Computed values

## C54 TiSi2 in Fddd, (001) surface, 10.6 Å film
PBE results
surface energy per unit area: 1.92 J/m²

## ZnTe in F-43m, (110) surface, 6.4 Å film
LDA results
surface energy per unit area: 0.46 J/m²
experiment: surface energy = 0.56 J/m² ((110) face, fracture energy, fracture experiments)

## vacancy-ordered double perovskite rubidium hexabromostannate(IV), (111) slab, 6.4 Å film
LDA results
remark: doubtful: it includes the strain energy of another functional's geometry
surface energy per unit area: 0.09 J/m²

## Hf2CN in R-3m, (11-20) slab, 4.8 Å film
r2SCAN results
remark: doubtful: it includes the strain energy of another functional's geometry
surface energy per unit area: 3.68 J/m²

## GeBiTe2 in R-3m, (11-20) surface, 4.1 Å film
PBEsol results
surface energy per unit area: 0.28 J/m²

## barium copper oxide Ba2CuO3 in Immm, (001) slab, 19.4 Å film
PBEsol results
surface energy per unit area: 0.48 J/m²

## Cu-Al compound CuAl4 in Immm, (001) slab, 7.0 Å film
PBEsol results
surface energy per unit area: 1.05 J/m²

## orthorhombic copper germanium selenide, (010) slab, 5.9 Å film
r2SCAN results
remark: doubtful: it includes the strain energy of another functional's geometry
surface energy per unit area: 0.34 J/m²

## TaNiAl2 in I-4m2, (100) surface, 3.8 Å film
EAM (force field) results
surface energy per unit area: 1.28 J/m²

## InGaNSb in R3m, (11-20) slab, 7.8 Å film
PW91 results
surface energy per unit area: 0.30 J/m²

## niobium molybdenum nitride NbMoN2 in P-6m2, (11-20) slab, 5.8 Å film
PET-MAD-S 1.6 (machine-learned potential) results
surface energy per unit area: 2.61 J/m²

## Ni2B in I4/mcm, (101) surface, 8.0 Å film
PET-OMat-S (machine-learned potential) results
surface energy per unit area: 2.27 J/m²

## hafnium zirconate in P2_1/m, (010) slab, 3.6 Å film
LDA results
remark: doubtful: it includes the strain energy of another functional's geometry
surface energy per unit area: 1.27 J/m²

## Au in Fm-3m, (111) surface, 12.0 Å film
EAM (force field) results
surface energy per unit area: 0.79 J/m²
experiment: Au (Fm-3m): mean surface energy = 1.41 J/m² (at melting point, in vacuum, zero creep)

## bcc chromium metal, (110) slab, 10.1 Å film
RPBE results
remark: doubtful: it includes the strain energy of another functional's geometry
surface energy per unit area: 3.04 J/m²
experiment: Cr (Im-3m): mean surface energy = 2.3 J/m² (at the melting point)

## NbWO4 in Cmmm, (100) surface, 3.5 Å film
PBEsol results
surface energy per unit area: 1.51 J/m²

## Rb4IrAuC4 in P-3m1, (11-20) surface, 8.3 Å film
PBE results
surface energy per unit area: 0.31 J/m²

## dhcp Al in P63/mmc, (0001) surface, 7.0 Å film
EAM (force field) results
surface energy per unit area: 0.85 J/m²
experiment: Al (Fm-3m): mean surface energy = 0.98 J/m² (solid-vapor surface)

## rock-salt LuS in Fm-3m, (110) surface, 9.4 Å film
PBEsol results
surface energy per unit area: 1.25 J/m²

## Al2Cu in P2/m, (001) surface, 19.7 Å film
PET-OMat-S (machine-learned potential) results
surface energy per unit area: 0.92 J/m²

## tantalum(V) oxide in Pmmn, (010) slab, 13.0 Å film
PET-OMAD-S (machine-learned potential) results
surface energy per unit area: 0.77 J/m²

## cesium hexachlorotellurate in Fm-3m, (111) slab, 17.4 Å film
PBEsol results
remark: doubtful: it includes the strain energy of another functional's geometry
surface energy per unit area: 0.11 J/m²

## nickel cobalt oxide NiCoO2 in R-3m, (11-20) slab, 4.2 Å film
r2SCAN results
remark: doubtful: it includes the strain energy of another functional's geometry
surface energy per unit area: 1.78 J/m²

## Zn2SSe in P3m1, (11-20) slab, 7.7 Å film
MACE-MPA-0 (machine-learned potential) results
surface energy per unit area: 0.32 J/m²